Calculated properties

crystal  theory  remark  interlayer binding energy per unit area [meV Å⁻²]  d$_{interlayer}$ [Å]  interface dipole energy [eV]
2D heterostructure Mo$_{0.75}$W$_{0.25}$Se$_2$/GaTe  r2SCAN+rVV10  -  14.3  3.68  0.0616
2D heterostructure MoSTe/WSe$_2$  r2SCAN+rVV10  -  17.9  3.74  -0.0718
2D heterostructure HfS$_3$/PbI$_2$  r2SCAN+rVV10  -  11.7  3.55  0.00413
2D heterostructure ZrS$_2$/PtSe$_2$  r2SCAN+rVV10  -  14.4  3.36  0.101
2D heterostructure BiITe/MoTe$_2$  r2SCAN+rVV10  -  14.2  3.76  0.0279
2D heterostructure SiH/GeS  r2SCAN+rVV10  -  10.4  2.57  -0.0648
2D heterostructure ZrS$_2$/PbI$_2$  r2SCAN+rVV10  -  10.5  3.52  0.0870
2D heterostructure PtSTe/ZrNCl  r2SCAN+rVV10  unreliable, as it has next to no gap  12.8  3.69  -0.0667
2D heterostructure ZrSeS/MoSe$_2$  r2SCAN+rVV10  -  15.4  3.40  0.0649
2D heterostructure PtSeTe/Mo$_{0.75}$W$_{0.25}$Te$_2$  r2SCAN+rVV10  -  15.7  3.86  0.0688
2D heterostructure PtTeS/HfS$_2$  r2SCAN+rVV10  -  14.5  3.26  0.0617
2D heterostructure PbO/Cu$_2$WS$_4$  r2SCAN+rVV10  -  11.6  3.42  -0.291